First-principles data

* the product complex of the gas-phase ligand exchange MoOCl3 + AlI3 → MoOCl2I + AlClI2, doublet: r²SCAN-D4//ωB97X-D3(BJ) (remark: not checked against measurements) ΔH_298 with respect to the isolated reactants -122.0 kJ/mol
* amorphous phase of InGaZnO4 (3 K/ps quench), In atom (bonded to 4 O and 1 H; to 5 O without the defect; 2.27 Å from the defect) at an O vacancy holding two H (charge +2; as one H on metal and a hydroxyl; the missing O was bonded to 2 In, 1 Ga and 1 Zn; nearest metals Ga at 1.9 Å, Zn at 2.1 Å, In at 2.3 Å, In at 2.5 Å and Zn at 3.3 Å): DFT (r2SCAN) (remark: such values missed their lab check, which had only other elements; a learned potential made the glass) ¹¹⁵In NMR quadrupolar coupling parameter C_Q 319 MHz, quadrupole asymmetry parameter η 0.22
* gaseous OsO2, name: osmium dioxide: ωB97M-V//ωB97X-D3(BJ) proportion of Os 5d character in the vertically ionised molecular orbital 70 %, proportion of Os 6s character in the vertically ionised molecular orbital 18 %, proportion of O 2p character in the vertically ionised molecular orbital 11 %, RMS radius of the orbital vacated by vertical ionization 1.3 Å
* non-crystalline In-Ga oxide of metal composition In:Ga = 2:1, O atom (bonded to 3 In and 1 Ga; 3.86 Å from the defect) (the lower in coupling of 2 such) at interstitial H (charge -1; as a hydroxyl; nearest metals Ga at 2.3 Å, In at 2.6 Å, Ga at 2.7 Å, In at 3.0 Å and Ga at 3.5 Å): HSE06 on r²SCAN geometries (remark: such values missed their lab check; a learned potential made the glass; it may ionize in a larger cell; metals trap two of the electrons, and in HSE06 such forms are almost never as stable as charge +1; includes a lasting rearrangement of the glass) C_Q (e²qQ/h) of ¹⁷O -2.21 MHz
* elementary step CH2CH* → C2H2* + H* on the Ni-terminated (100) surface of δ-Ni2Si (axes b < a < c): r²SCAN+rVV10//rev-vdW-DF2 (remark: not checked against measurements) surface reaction energy ΔE, each adsorbate in its own cell 0.32 eV
* the reaction CH3CCHCCH3* → CH3CCHCCH2* + H* on Al-terminated θ-CuAl2(001): r²SCAN+rVV10//rev-vdW-DF2 (remark: the same calculation in rev-vdW-DF2 missed its lab check) barrier height from the adsorbed reactant to the transition state 1.11 eV
* Cl/Si(100)-(2×1) (1 Cl per dimer atom, then Cl → F at 3.4 nm⁻²), recoil ejection of SiF from the surface, one run with SiF recoiling as a unit at an initial 8.091 eV along the outward normal, bound to the surface by 3 Si–Si bonds, its Si starting 1.93 Å below the uppermost atom, 1.18 nm² supercell at 0 K: r²SCAN molecular dynamics ΔE_pot(t = 9.19 fs) 0.99 eV, ΔE_pot(t = 19.33 fs) 2.95 eV, ΔE_pot(t = 31.72 fs) 4.67 eV, ΔE_pot(t = 47.55 fs) 5.28 eV, ΔE_pot(t = 66.97 fs) 5.75 eV, ΔE_pot(t = 85.9 fs) 6.10 eV
* GaN (P63mc), wurtzite structure, in shear on (10-10) along [0001], other stresses relaxed: DFT (r2SCAN) (remark: this method missed its lab check; in r2SCAN an instability sets in before the peak; the crystal gives way abruptly) ideal shear strength (first maximum of the true stress) 28.3 GPa
* single-layer NbOCl2 with the NbOI2-type structure, at -2% strain along the halogen-bridged axis with the other axis held, in a form with no polar shift, on the polar form's lattice: r²SCAN+rVV10 (remark: not checked against measurements) total energy with respect to the polar structure 39.15 meV per 8-atom cell
* beta-Si3N4 (P6_3/m), Fe_Si defect: DFT (r2SCAN) (remark: this charge state isn't settled) distance between Fe and its nearest neighbor N in the +1 charge state 1.74 Å, magnitude of the Fe displacement from its lattice site for defect charge +1 0.04 Å
* the reaction CFCO* → CF* + CO* on Rh(211): rev-vdW-DF2 carbon–carbon distance in the transition structure (bond being broken) 1.92 Å, magnitude of the imaginary frequency at the transition state in the rigid-slab approximation 573 cm⁻¹, net Bader charge of the adsorbate at the transition state -0.51 e, change in forward activation energy on including zero-point energy -0.06 eV
* Pb (Fm-3m), (110) single crystal, transport along [1-10], fully diffuse surface scattering (p = 0): r²SCAN + a Boltzmann size-effect model (remark: not checked against measurements; the phonons aren't converged; the lattice has imaginary phonons at 295 K in one or more functionals) line resistivity at 295 K (5 nm CD, aspect ratio 1) 34.8 μΩ·cm, line resistivity at 295 K (10 nm CD, aspect ratio 1) 25.8 μΩ·cm, line resistivity at 295 K (20 nm CD, aspect ratio 1) 21.5 μΩ·cm
* aqueous species Cu(C7H6N2)(H2O)2⁺, distorted T-shaped, singlet, ligand bound by 1 ring N, protonated at ring N; ligand, in any protonation state: benzimidazole: B3LYP-D4/C-PCM with no outer waters largest harmonic vibrational wave number ν̃ 3838 cm⁻¹
* methylated amorphous SiO2 with 2.8 Si-CH3/nm² and 1.4 OH/nm² (model of SiOCH), reaction O-H* + APTES → O-Si(OEt)2(C3H8N)* + EtOH (APTES = (3-aminopropyl)triethoxysilane), lateral cell area 1.45 nm², under 10 Pa of gas: transition-state theory on rev-vdW-DF2//r²SCAN+rVV10 (remark: this method missed its lab check on sticking probabilities; one patch of a glass that a learned potential made; the slab may have a lower form) Arrhenius Ea of the reaction from the adsorbed state at 250 °C 1.07 eV, log10 of the rate constant from the adsorbed state in s⁻¹ at 250 °C 0.8, base-10 logarithm of the reverse rate coefficient in s⁻¹ at 250 °C 4.0, log10 γ (γ = reaction probability per collision) at 250 °C -9.0
* surface reaction Ta(NH)Cl(ads) → Ta(HCl)N(ads) on N-terminated ε-TaN(10-11): optB88-vdW//rev-vdW-DF2 (remark: the same calculation in rev-vdW-DF2 missed its lab check; only an estimate, as no saddle converged) barrier height from the adsorbed reactant to the transition state 2.72 eV
* D022 Al3Ti(112) with 8.2 O atoms per nm², deposited at random and annealed, averaged over 2 configurations, surface cell area 110 Å²: DFT (r2SCAN) (remark: not checked against measurements) k∥-conserving fraction of electron reflection 0.35, interband reflection probability of electrons 0.40